At the r2SCAN on HSE06 geometries level, substitutional copper on the boron site in zinc blende boron nitride (charge -1, spin 1/2, about Cs symmetry, nucleus: B with 4 N at 1.51 to 1.59 Å, 2.58 Å from the atom with the most spin, mean of 2 alike, the lower in isotropic coupling's size of 2 such) shows a ¹¹B nuclear quadrupole coupling eQV_zz/h of -0.59 MHz and a site spin magnetisation (Voronoi-cell integration) of 0.001 electrons.